DFT results

Within r2SCAN with spin–orbit coupling, K3NaCu2H6 (#164) is found to have a r2SCAN gap with the coupling of 1.67 eV.